Computed values

| compound | symmetry | case | theory | result |
|---|---|---|---|---|
| cubic NbO | Pm-3m | helium at an interstitial site | r2SCAN | change in the cell's net magnetic moment due to a single helium interstitial 0.00 μ_B |
| orthorhombic CaO6SbTa | Pna21 | (310)-oriented surface | r2SCAN | surface energy γ 1.17 J m-2 |